{"formula": "A15 V3Ir", "case": "+2.4% biaxial strain in the (111) plane", "xc": "HSE06", "density of states within about 0.2 eV of the Fermi energy [states/eV per atom]": 0.363, "energy relative to the unstrained structure [meV per atom]": 21.23, "mean in-plane normal stress in the tension-positive convention [GPa]": 10.26}
{"formula": "Ba3InO", "sg": "Pm-3m", "xc": "BEEF-vdW", "density of states within about 0.2 eV of the Fermi energy [states/eV per atom]": 0.977, "Voigt–Reuss–Hill shear modulus [GPa]": 15.56, "E_VRH [GPa]": 40.05, "c11 [GPa]": 46.79, "c12 [GPa]": 23.67, "c44 [GPa]": 18.98}